1. Bi2IBr (space group Cm): PET-MAD-S 1.6+D3(BJ) (machine-learned potential) volume 38.3 Å³/atom